Crystal & Method & Remark & ΔE$_{ads}$ from the free atom (negative = exothermic) [eV] \\
\hline
a single B adatom on Nb(110) & r2SCAN+rVV10 & not checked against measurements; the adatom is metastable, as it's lower once it enters or rearranges the surface & -6.201 \\
single Al atom adsorbed on the Cu(100) surface at a biaxial tensile strain of 1.5% & r2SCAN+rVV10 & this method missed its lab check on metal adatoms & -3.813 \\
one P atom on an otherwise adsorbate-free monoclinic HfO$_{2}$($\bar{1}$11) slab & GGA-PBEsol & not checked against measurements & -2.182 \\
isolated Al adatom on F-passivated Si(111) with one F per top-layer Si atom & HSE06+D3(BJ)//r2SCAN+rVV10 & the same calculation in r2SCAN+rVV10 missed its lab check on metal adatoms; the program warned about an electronic state; an idealized termination & -1.644 \\
one tin atom adsorbed on a 1T-phase HfS$_{2}$ monolayer & r2SCAN+rVV10 & this method missed its lab check on metal adatoms; may depend on the cell and k-mesh & -1.990 \\
a single Al adatom on Al(111) with Mo in a quarter of its top layer & r2SCAN+rVV10 & this method missed its lab check on metal adatoms; the slab's magnetism may be an artefact; the added element's arrangement is assumed & -2.905 \\
a single W adatom on V(110) & GGA-PBEsol & the same calculation in r2SCAN+rVV10 missed its lab check on metal adatoms & -7.211 \\
a single Os adatom on Ag(111) & GGA-PBEsol & the same calculation in r2SCAN+rVV10 missed its lab check on metal adatoms & -3.294 \\
isolated Hf adatom on Ir(100) & r2SCAN+rVV10 & this method missed its lab check on metal adatoms & -9.186 \\
a single Pb adatom on Rh(111) & r2SCAN+rVV10 & this method missed its lab check on metal adatoms; the slab's magnetism may be an artefact & -4.533 \\
isolated V adatom on Pd(100) & GGA-PBEsol & the same calculation in r2SCAN+rVV10 missed its lab check on metal adatoms; the adatom is metastable, as it's lower once it enters or rearranges the surface & -6.356 \\
a single Pt adatom on Ru(0001) under 1.5% of biaxial tension & GGA-PBEsol & the same calculation in r2SCAN+rVV10 missed its lab check on metal adatoms & -5.941 \\
one indium atom adsorbed on a 1T-phase ZrS$_{2}$ monolayer & r2SCAN+rVV10 & this method missed its lab check on metal adatoms; may depend on the cell and k-mesh & -2.506 \\
single W adatom on N-covered Pt(111) (θ_N = 0.25 ML) & r2SCAN+rVV10 & this method missed its lab check on metal adatoms; the adatom is metastable, as it's lower once it enters or rearranges the surface; the program warned about an electronic state; the added element's arrangement is assumed & -6.978 \\
a single Co adatom on Mo(110) with Bi in a quarter of its top layer & r2SCAN+rVV10 & this method missed its lab check on metal adatoms; a lower site may have been missed; the adatom is metastable, as it's lower once it enters or rearranges the surface; functionals disagree on its spin; the added element's arrangement is assumed & -3.457 \\
single Ag atom adsorbed on the Ta(110) surface at a biaxial tensile strain of 1.5% & GGA-PBEsol & the same calculation in r2SCAN+rVV10 missed its lab check on metal adatoms & -3.379 \\